* gaseous YCl(OEt), name: chloro(ethoxo)yttrium: ωB97M-V//ωB97X-D3(BJ) (remark: not checked against measurements) IE_ad 5.88 eV
* AlSb in F-43m, Be on Al's site, charge -1, no free-carrier scattering, 1e20 defects/cm³: r2SCAN + T-matrix and Boltzmann transport (remark: this method missed its lab check on dopants that give free carriers) phonon thermal conductivity at 300 K with the defect's mass mismatch but unchanged force constants 58.5 W/(m·K)
* gaseous Co(NMe2)2, name: bis(dimethylamido)cobalt: ωB97M-V//ωB97X-D3(BJ) (remark: not checked against measurements; a ground state's spin is unsure) IE_ad 6.84 eV
* the aqueous equilibrium [VOCl(H2O)4]⁺ ⇌ [VOCl(OH)(H2O)2] + H2O + H⁺: ωB97M-V/SMD//B3LYP-D4 with 12 explicit outer waters (remark: this method missed its lab check; the method's mean absolute error on like measurements is 1.6 log units) acid ionization constant (pK_a) at 25 °C 3.0, standard free energy of reaction (ΔG°_r, 25 °C) 16.9 kJ/mol
* low-density amorphous form of SiO2, one CO2 molecule, at one cell's bottleneck, in a ring of 9 Si and 9 O atoms, centred 2.81 Å from the nearest atom of the undisturbed glass, closest contact O to O 2.72 Å: transition-state theory on r2SCAN+rVV10 (remark: not checked against measurements; the glass is a bond-switching model; uncertain by an order of magnitude or more; a real film may be far more permeable) log₁₀ gas permeability in mol·m/(m²·s·Pa), that cell, dilute limit, 200 °C -12.5, log₁₀ gas permeability in mol·m/(m²·s·Pa), that cell, dilute limit, 400 °C -13.1, log₁₀ gas permeability in mol·m/(m²·s·Pa), that cell, dilute limit, 900 °C -13.7
* Cl_O defect in amorphous InGaZnO4, at an O site originally bonded to Ga at 1.92 Å, Zn at 1.94 Å, Zn at 1.99 Å, Zn at 2.06 Å: HISS (remark: a learned potential made the glass; not checked against measurements; one site in one model) V_O filling energy per ½Cl2 (charge 0 vacant, +1 occupied, εF at the CBM, negative if energy is released) -2.42 eV, V_O filling energy per ½Cl2 (charge +2 vacant, +1 occupied, εF at the CBM, negative if energy is released) -3.57 eV
* [Ni(C3H3NS)(H2O)5]²⁺(aq), octahedral, triplet, ligand bound by 1 ring N; ligand, in any protonation state: thiazole: B3LYP-D4/C-PCM with no outer waters d(O–H) of the most positively charged hydrogen 0.971 Å, zero point energy EZP 475.6 kJ/mol, ligancy of Ni 6
* gas-phase reaction Al(N(CH3)2)2Cl → Al(N(CH3)2)2 + Cl: PBE0-D3(BJ) (remark: not checked against measurements) enthalpy change for the reaction at 298 K 496.8 kJ/mol, reaction entropy at 298 K and 1 bar 137 J/(mol K)